formula & symmetry & system & theory & remark & result \\
\hline
monoclinic ordered SrMg$_{0.5}$Hg$_{1.5}$ & #8 & on the lattice of Sr2MgIn3 & HSE & - & density of states within about 0.2 eV of the Fermi energy 0.623 states/eV per atom \\
orthorhombic GeClI & #62 & - & GLLB-SC & - & average electron effective mass 0.46 mₑ \\
monoclinic bismuth diselenide & #12 & - & GLLB-SC & - & theoretical minimum direct band gap 1.521 eV \\
Zn7BeSe7Te & P3m1 & - & PET-OMAD-S (machine-learned potential) & - & elastic constant C$_{44}$ 24.76 GPa; Poisson's ratio from the Hill-averaged bulk and shear moduli 0.301; polycrystalline longitudinal sound velocity 4.343 km/s; polycrystalline shear wave velocity 2.315 km/s; elastic-constant Debye temperature T$_D$ 273.2 K \\
anticotunnite magnesium germanide & - & - & WC & - & density of states within about 0.4 eV of the Fermi energy 0.210 states/eV per atom \\
tetragonal Sc$_2$MnAuC & #123 & - & HSE & not the ground state; doubtful & magnetization M 0.66 μB per atom \\
tetragonal Ta$_2$Co & #140 & - & EAM (force field) & - & elastic constant C$_{44}$ 53.42 GPa; Poisson's ratio from the Hill-averaged bulk and shear moduli 0.362; polycrystalline longitudinal sound velocity 3.916 km/s; polycrystalline shear wave velocity 1.823 km/s; elastic-constant Debye temperature T$_D$ 243.9 K \\
tetragonal yttrium niobate & #141 & - & GGA-PBEsol & - & lowest optical phonon frequency at Γ (imaginary shown as negative) 84.75 cm-1; average high-frequency dielectric constant 4.087; polarization-averaged long-wavelength refractive index 2.022; birefringence (n$_e$ − n$_o$) 0.162 \\